First-principles data

When MgGeAl2In2Se8 (space group Cm) is calculated with GGA-PBEsol, the calculated electronic band gap is 0.00 eV.